{"compound": "tetragonal silver thiogallate (110) surface", "method": "r2SCAN meta-GGA", "ionization potential (IP) [eV]": 6.24}
{"compound": "monoclinic BiIn3S6 (100) surface", "space_group": "P21/m, no. 11", "method": "r²SCAN+rVV10", "ionization potential (IP) [eV]": 6.43}
{"compound": "monoclinic Ca2UO5 (dicalcium uranate)", "space_group": "P21/c, no. 14", "system": "(21-1) facet", "method": "r2SCAN meta-GGA", "ionization potential (IP) [eV]": 5.64}
{"compound": "orthorhombic CdLi2Se4Sn (010) surface", "space_group": "Pmn21, no. 31", "method": "r²SCAN+rVV10", "ionization potential (IP) [eV]": 6.01}
{"compound": "monoclinic B2Er2Na2O10Se (010) surface", "space_group": "P21/c, no. 14", "method": "r2SCAN meta-GGA", "remark": "4f levels left out", "ionization potential (IP) [eV]": 5.56}
{"compound": "orthorhombic BrCGd2N3 (201) surface", "space_group": "Cmmm, no. 65", "method": "r2SCAN meta-GGA", "ionization potential (IP) [eV]": 4.51}
{"compound": "chalcopyrite AGSe (110) surface", "method": "r²SCAN+rVV10", "ionization potential (IP) [eV]": 5.94}
{"compound": "CoTiO3", "space_group": "R-3", "system": "(0001) surface", "method": "r2SCAN meta-GGA", "ionization potential (IP) [eV]": 4.55}